First-principles data

HSE06 (partly with r²SCAN force constants) + T-matrix predicts that Ga on C's site in 4H-SiC in P63mc (4H polytype, hexagonal (h) C site, charge +1, 2 unpaired electrons) (remark: not checked against measurements; the defect's scattering is probably a little low; a weak resonance can come from the cell's size; leaves out scattering by the defect's spin or reorientation; from a small supercell, whose images affect the defect strongly) has a resonant phonon-scattering frequency of 4.1 THz.

r²SCAN + T-matrix predicts that a chlorine-for-nitrogen substitution in wurtzite AlN (uncharged defect, chlorine relaxed away from the ideal site) (remark: not checked against measurements; the change in the bonds probably reaches beyond the atoms calculated) has a resonant phonon-scattering frequency of 3.3 THz.

r²SCAN + T-matrix predicts that tungsten at a substitutional site in C in #227 (q = +1, 1 unpaired spin) (remark: not checked against measurements; leaves out scattering by the defect's spin or reorientation; rough, as its electronic state depends on the k-points; the force constants are rough) has a resonant phonon-scattering frequency of 3.7 THz.

PBEsol (partly with r²SCAN force constants) + T-matrix predicts that a vacancy on N's site in beta-Si3N4 in P63/m (2c (on the threefold axis) N site, charge +1) (remark: not checked against measurements; the defect's scattering is probably a little low; a weak resonance can come from the cell's size; this method makes the pure crystal's conductivity far too high; a lower structure may have been missed; this charge state may not be the stable one) has a resonant phonon-scattering frequency of 4.4 THz.

HSE06 (partly with r²SCAN force constants) + T-matrix gives interstitial titanium in diamond cubic Si (q = +1, 3 unpaired spins) (remark: not checked against measurements; leaves out scattering by the defect's spin or reorientation) a resonant phonon-scattering frequency of 7.2 THz.